DFT results

Crystal & System & Theory & Remark & Electron affinity from the bulk CBM at the positive polar surface [eV] & Electron affinity χ of the negatively poled surface, referenced to the bulk conduction band minimum [eV] \\
\hline
slab model of the orthorhombic Pca21 HfO$_{2}$ (001) surface (free-standing, 2 cation layers) & polar axis along c, 2 H$_{2}$O adsorbed on each surface and 1 H⁺ transferred from the positive to the negative surface per 26 Å² cell & r2SCAN+rVV10 & not checked against measurements; sensitive to the arrangement of H; the k-mesh can miss a band edge & 1.02 & 1.17 \\